DFT results

monoclinic VReO6 (space group Pc, no. 7) | r2SCAN+rVV10 | computed band gap 1.7 eV
tetragonal CaY2Se4 (space group I-42d, no. 122) | PBE | computed smallest valence-to-conduction band separation at the same k-point 1.80 eV
orthorhombic MnAlSi (space group Fdd2, no. 43) | r²SCAN | enthalpy of formation -0.3 eV/atom
hexagonal Mn3Ru3BAs2 (space group P-62m, no. 189) | r²SCAN | largest atomic magnetic moment 3.72 μB | saturation magnetization 1.23 T | absolute value of the spin polarization at EF 58 % | E(lowest non-FM order) − E(FM) 101 meV per magnetic atom
tetragonal CoNiBe2 (space group P4/mmm, no. 123) | r²SCAN | modulus of elasticity in shear 136 GPa | Young's modulus of elasticity 335 GPa
monoclinic BiCo2F9 (space group C2, no. 5) | r2SCAN+U fit to orders, Monte Carlo | Néel point from a spin-model fit to magnetic orders 148 K
monoclinic Rb2LaSbS4 (space group Cm, no. 8) | r²SCAN | volume 30 Å^3/atom
tetragonal CsFe2As2 (space group I4/mmm, no. 139) | PBE | crystallographic density Dx 5.58 g cm⁻³ | E_compound − E_competing phases -22 meV atom⁻¹ | cohesive energy per atom 3.59 eV/atom | density of states at the Fermi energy 0.42 per eV per atom